DFT results

With r²SCAN+rVV10, we obtain for Ba3Hg2O5 (P-3m1) a frequency of the lowest-lying optical mode of 9 cm^-1, a max. Gamma-point phonon frequency (incl. LO/TO splitting) of 717 cm^-1 and a summed width of the hyperbolic frequency windows of 258 cm^-1.
With r²SCAN, we obtain for trigonal Ra₂BaF₆ (P-3m1, No. 164) a net spin moment of 0.00 μB/atom.
With r²SCAN, we obtain for orthorhombic Ba₃Nb₁₆O₂₃ (Cmmm, No. 65) a mass per unit volume of 6.90 g/cc, a ΔE vs. competing phases of -6 meV per atom, a crystal binding energy relative to isolated atoms of 6.78 eV atom⁻¹ and a DOS at EF of 0.17 per eV per atom.
With r²SCAN, we obtain for tetragonal RbTlI₄ (I4mm, No. 107) a static dielectric constant of 15.9.
With r²SCAN+rVV10, we obtain for Cs2AgSbI6 (I4/m) a largest principal effective mass of holes of 1.66 m_0, an energy separation between the highest and second-highest valence bands at the VBM k-point of 0.92 eV, a smallest splitting between the lowest and next conduction bands near the conduction band minimum of 1.95 eV, a smallest energy separation to the next band among states near the valence band maximum of 0.82 eV, a largest effective mass of either carrier type along any direction of 1.66 m_0 and a heavier of the conduction- and valence-band DOS masses of 0.77 m_0.
Calculations on vacancy-ordered double perovskite cesium titanium(IV) bromide with r²SCAN yield a net spin moment of 0.00 μB/atom.
With rev-vdW-DF2, we obtain for Ga2IBr4Cl3 (P2) a volume per atom of 35.2 Å³/atom.
With r²SCAN+rVV10, we obtain for rhombohedral Ca₃CuZr₂N₄ (R3m, No. 160) a mass per unit volume of 4.70 g/cc, a crystal binding energy relative to isolated atoms of 5.56 eV atom⁻¹ and a DOS at EF of 0.226 per eV per atom.